{"compound": "amorphous InGaZnO4 of low density (5.53 g/cm³)", "system": "O atom (bonded to 1 In and 2 Ga; 3.44 Å from the defect) at an O vacancy holding one H (charge +1; as H on metal; the missing O was bonded to 1 Ga and 2 Zn; nearest metals Ga at 1.7 Å, Zn at 2.0 Å, Ga at 3.0 Å, Zn at 3.1 Å and Ga at 3.7 Å)", "method": "HSE06 on r2SCAN geometries", "remark": "such values missed their lab check; a learned potential made the glass", "¹⁷O quadrupolar coupling constant C_Q [MHz]": 5.72}
{"compound": "amorphous In-Ga-Zn oxide (In:Ga:Zn = 10:1:1)", "system": "O atom (bonded to 3 In and 1 Zn at 1.96 to 2.25 Å), defect-free, quenched sample 2", "method": "LAK on r2SCAN geometries", "remark": "such values missed their lab check; a learned potential made the glass", "¹⁷O quadrupolar coupling constant C_Q [MHz]": 2.29}
{"compound": "a-In–Ga–Zn–O with cation ratio In:Ga:Zn = 3:1:2", "system": "O atom (bonded to 1 Ga and 2 Zn; to 2 Ga and 2 Zn without the defect; 2.43 Å from the defect) at interstitial H (charge -1; as a hydroxyl; nearest metals Zn at 2.4 Å, Zn at 2.4 Å, In at 2.6 Å, In at 2.7 Å and In at 2.9 Å)", "method": "r2SCAN", "remark": "such values missed their lab check; a learned potential made the glass; the structure isn't a minimum in HSE06; it may ionize in a larger cell; metals trap two of the electrons, and in HSE06 such forms are almost never as stable as charge +1; includes a lasting rearrangement of the glass; the sign means little, as η is near 1", "¹⁷O quadrupolar coupling constant C_Q [MHz]": -3.43, "asymmetry parameter η of the electric field gradient tensor": 0.90}